Calculations on the gas-phase reaction InMe2(tBu) → InHMe2 + Me2C=CH2 with CCSD(T)//PBE0-D3(BJ) (remark: not checked against measurements) yield a ΔH^‡(298 K), single step of 154.5 kJ/mol.
With PW6B95-D3(BJ)//ωB97X-D3(BJ), we obtain for the gas-phase reaction HfCp2Cl2 + C6H5OH → Hf(OC6H5)Cp2Cl + HCl (second reactant: a molecular model of a phenolic hydroxyl; surface modeled: an oxidised carbon mask, or a resist) (remark: not checked against measurements; the saddle lies below the separated products) an activation enthalpy at 298 K relative to the separated reactants on the singlet surface of 17.8 kJ/mol.
With ωB97M-V//PBE0-D3(BJ), we obtain for the gas-phase reaction SiH3(NHiPr) → SiH4 + HN=CMe2 (remark: not checked against measurements) a ΔH^‡(298 K), single step of 299.4 kJ/mol, a single-step barrier height in Gibbs free energy at 298 K and 1 bar of 303 kJ/mol, a single-step barrier height in Gibbs free energy at 500 K and 1 bar of 304 kJ/mol and a single-step barrier height in Gibbs free energy at 700 K and 1 bar of 306 kJ/mol.
Calculations on the gas-phase ligand exchange In(CH3)3 + SiH2Cl2 → In(CH3)2Cl + SiH2ClCH3 with r²SCAN-D4//ωB97X-D3(BJ) (remark: not checked against measurements) yield an activation enthalpy at 298 K relative to the separated reactants on the singlet surface of 60.5 kJ/mol.